First-principles data

C13H15NO6 (P-1) / r²SCAN+rVV10 shifted to the HSE06 gap / refractive index for 589 nm light polarised at an angle of 20° to the b-axis 1.52 / principal refractive index at 589 nm (axis inclined 41° to c) 1.76 / refractive index n at 49° from [100] (λ = 589 nm) 1.86
CsNaZnS2 (C2/c) / r²SCAN+rVV10 shifted to the HSE06 gap / refractive index at 589 nm nearly normal to the bc plane 2.06 / b-axis refractive index at 589 nm 2.08 / principal refractive index at 589 nm (axis inclined 3° to c) 2.15
Li2AcReN4 (Pmn21) / r²SCAN shifted to the HSE06 gap / index of refraction for a-polarized light (589 nm) 2.62 / b-axis refractive index at 589 nm 2.54 / RI at 589 nm (along c) 2.57
Cu3In3O8 (P21/c) / r²SCAN shifted to the HSE06 gap / refractive index at 589 nm nearly normal to the bc plane 2.85 / principal refractive index at 589 nm (axis inclined 3° to c) 4.01 / b-axis refractive index at 589 nm 4.43
RbAg2ZnF5 (Immm) / r²SCAN shifted to the HSE06 gap / index of refraction for a-polarized light (589 nm) 1.62 / b-axis refractive index at 589 nm 1.62 / RI at 589 nm (along c) 1.64
Bi3SbS6 (Cmc21) / r²SCAN+rVV10 shifted to the HSE06 gap / index of refraction for a-polarized light (589 nm) 4.07 / b-axis refractive index at 589 nm 4.39 / RI at 589 nm (along c) 4.93
C5H6ClN3O (Pnma) / r²SCAN+rVV10 shifted to the HSE06 gap / index of refraction for a-polarized light (589 nm) 1.77 / b-axis refractive index at 589 nm 1.50 / RI at 589 nm (along c) 1.84
CaAlPaO5 (C2/c) / r²SCAN shifted to the HSE06 gap / refractive index n at 25° from [100] (λ = 589 nm) 1.82 / b-axis refractive index at 589 nm 1.84 / principal refractive index at 589 nm (axis inclined 48° to c) 1.86
Tl4TeBr2 (I-42d) / r²SCAN+rVV10 shifted to the HSE06 gap / real part of the refractive index at 589 nm with the electric field perpendicular to c 3.44 / RI at 589 nm (along c) 3.34
C13H10N4O (P-1) / r²SCAN+rVV10 shifted to the HSE06 gap / refractive index for 589 nm light polarised at an angle of 35° to the b-axis 1.56 / refractive index n at 34° from [100] (λ = 589 nm) 1.96 / principal refractive index at 589 nm (axis inclined 22° to c) 2.10
BP3N6 (P21/c) / r²SCAN shifted to the HSE06 gap / principal refractive index at 589 nm (axis inclined 5° to c) 2.03 / b-axis refractive index at 589 nm 2.05 / refractive index at 589 nm nearly normal to the bc plane 2.09
CuAuGa2O4 (P-6m2) / r²SCAN shifted to the HSE06 gap / real part of the refractive index at 589 nm with the electric field perpendicular to c 2.65 / RI at 589 nm (along c) 2.22
CaAl2F8 (C2/c) / r²SCAN shifted to the HSE06 gap / principal refractive index at 589 nm (axis inclined 38° to c) 1.37 / b-axis refractive index at 589 nm 1.38 / refractive index n at 37° from [100] (λ = 589 nm) 1.40
K2AtBr5 (P-1) / r²SCAN shifted to the HSE06 gap+SOC / refractive index n at 49° from [100] (λ = 589 nm) 1.66 / principal refractive index at 589 nm (axis inclined 35° to c) 2.21 / refractive index n at 42° from [100] (λ = 589 nm) 4.99
Ta3TeI3Br4 (P3m1) / r²SCAN+rVV10 shifted to the HSE06 gap / real part of the refractive index at 589 nm with the electric field perpendicular to c 2.81 / RI at 589 nm (along c) 3.04
LiCu2PSe4 (I-42m) / r²SCAN shifted to the HSE06 gap / real part of the refractive index at 589 nm with the electric field perpendicular to c 3.30 / RI at 589 nm (along c) 3.66
RbLiZnH4 (P21/m) / r²SCAN shifted to the HSE06 gap / principal refractive index at 589 nm (axis inclined 37° to c) 1.77 / refractive index n at 52° from [100] (λ = 589 nm) 1.80 / b-axis refractive index at 589 nm 1.81
InAlTe3 (Cc) / r²SCAN+rVV10 shifted to the HSE06 gap / refractive index at 589 nm nearly normal to the bc plane 3.33 / b-axis refractive index at 589 nm 3.46 / principal refractive index at 589 nm (axis inclined 4° to c) 4.06
CeNdBr5 (P2_1/m) / r²SCAN+rVV10 shifted to the HSE06 gap / principal refractive index at 589 nm (axis inclined 21° to c) 2.17 / refractive index n at 31° from [100] (λ = 589 nm) 2.20 / refractive index for 589 nm light polarised at an angle of 35° to the b-axis 2.45
FeAl2O4 (I4_1/amd) / r²SCAN+U shifted to the HSE06 gap / real part of the refractive index at 589 nm with the electric field perpendicular to c 1.81 / RI at 589 nm (along c) 1.79; vs experimental value: FeAl2O4 (hercynite, Fd-3m): refractive index 1.8 (at 589 nm); FeAl2O4 (spinel, Fd-3m): refractive index 1.83 (at 589 nm)
CrSe2 (P6_3/mmc) / r²SCAN+rVV10 shifted to the HSE06 gap / real part of the refractive index at 589 nm with the electric field perpendicular to c 3.97 / RI at 589 nm (along c) 3.92
Pr2ZrS5 (Pnma) / r²SCAN shifted to the HSE06 gap / index of refraction for a-polarized light (589 nm) 3.03 / b-axis refractive index at 589 nm 3.17 / RI at 589 nm (along c) 3.01
Cs2Se2S (Cmc2_1) / r²SCAN+rVV10 shifted to the HSE06 gap / index of refraction for a-polarized light (589 nm) 2.56 / b-axis refractive index at 589 nm 2.04 / RI at 589 nm (along c) 2.29
Na2TlBiSe4 (P2/m) / r²SCAN+rVV10 shifted to the HSE06 gap / refractive index at 589 nm nearly normal to the bc plane 3.17 / principal refractive index at 589 nm (axis inclined 7° to c) 3.18 / b-axis refractive index at 589 nm 3.39
K2CuCoCl6 (P-1) / r²SCAN+U shifted to the HSE06 gap / refractive index n for 589 nm light polarised normal to (001) 1.84 / refractive index for 589 nm light polarised at an angle of 7° to the b-axis 2.17 / refractive index n at 7° from [100] (λ = 589 nm) 2.18
CdZnCl4 (C2/m) / r²SCAN+rVV10 shifted to the HSE06 gap / n(589 nm) for E ⊥ bc 1.86 / b-axis refractive index at 589 nm 1.91 / RI at 589 nm (along c) 1.92
TlSnVBr6 (P312) / r²SCAN+U+rVV10 shifted to the HSE06 gap / real part of the refractive index at 589 nm with the electric field perpendicular to c 2.14 / RI at 589 nm (along c) 2.40
LiLaTe2 (Pmmn) / r²SCAN+rVV10 shifted to the HSE06 gap / index of refraction for a-polarized light (589 nm) 3.00 / b-axis refractive index at 589 nm 3.04 / RI at 589 nm (along c) 3.15
C16H20Cl2CuN4O10 (P-1) / r²SCAN+rVV10 shifted to the HSE06 gap / principal refractive index at 589 nm (axis inclined 42° to c) 1.59 / refractive index n at 32° from [100] (λ = 589 nm) 1.75 / refractive index for 589 nm light polarised at an angle of 33° to the b-axis 1.80
Rb2HgI2F2 (I4/mmm) / r²SCAN shifted to the HSE06 gap+SOC / real part of the refractive index at 589 nm with the electric field perpendicular to c 1.83 / RI at 589 nm (along c) 2.18
K2Sc2US6 (C2/m) / r²SCAN+rVV10 shifted to the HSE06 gap / refractive index n for 589 nm light polarised normal to (001) 2.08 / refractive index n at 32° from [100] (λ = 589 nm) 2.33 / refractive index for 589 nm light polarised at an angle of 32° to the b-axis 2.35
MnH2I5 (P1) / r²SCAN+U+rVV10 shifted to the HSE06 gap / refractive index for 589 nm light polarised at an angle of 39° to the b-axis 1.43 / principal refractive index at 589 nm (axis inclined 54° to c) 1.98 / refractive index n at 31° from [100] (λ = 589 nm) 2.38